Computed values

* MnW gate on ZrO2: r²SCAN (remark: a learned potential made the glass) vacuum work function of the separated metal slab 4.292 eV, ideal work of separation with unrelaxed surfaces 3.176 J/m2
* NiSi3 gate on Al2O3: r²SCAN (remark: a learned potential made the glass) vacuum work function of the separated metal slab 4.717 eV, ideal work of separation with unrelaxed surfaces 1.560 J/m2
* crystalline Pt3Cu gate on Al2O3, with 2 interfacial O atoms per nm²: r²SCAN (remark: a learned potential made the glass) vacuum work function of the separated metal slab 6.099 eV, ideal work of separation with unrelaxed surfaces 1.683 J/m2
* Mo3Ga on amorphous HfO2: r²SCAN (remark: a learned potential made the glass) vacuum work function of the separated metal slab 4.135 eV, ideal work of separation with unrelaxed surfaces 1.693 J/m2
* crystalline W3TaC4 gate on ZrO2, with 2 interfacial O atoms per nm²: r²SCAN (remark: a learned potential made the glass) vacuum work function of the separated metal slab 5.593 eV, ideal work of separation with unrelaxed surfaces 3.655 J/m2
* W3Mo gate on HfO2: r²SCAN (remark: a learned potential made the glass) vacuum work function of the separated metal slab 4.196 eV, ideal work of separation with unrelaxed surfaces 2.763 J/m2
* largely disordered RuZr gate on HfO2: r²SCAN (remark: a learned potential made the glass) vacuum work function of the separated metal slab 3.387 eV, ideal work of separation with unrelaxed surfaces 4.176 J/m2
* crystalline MgMo gate on ZrO2: r²SCAN (remark: a learned potential made the glass) vacuum work function of the separated metal slab 3.655 eV, ideal work of separation with unrelaxed surfaces 2.658 J/m2
* PdSi3 gate on ZrO2: r²SCAN (remark: a learned potential made the glass) vacuum work function of the separated metal slab 4.700 eV, ideal work of separation with unrelaxed surfaces 1.831 J/m2
* crystalline Mo3Zr gate on HfO2, with 4.5 interfacial O atoms per nm²: r²SCAN (remark: a learned potential made the glass) vacuum work function of the separated metal slab 4.636 eV, ideal work of separation with unrelaxed surfaces 3.071 J/m2
* crystalline Ti3WC4 on amorphous ZrO2 with 4.5 O/nm² between them: r²SCAN (remark: a learned potential made the glass) vacuum work function of the separated metal slab 5.089 eV
* PbTl gate on Al2O3: r²SCAN (remark: a learned potential made the glass) vacuum work function of the separated metal slab 3.541 eV, ideal work of separation with unrelaxed surfaces 0.291 J/m2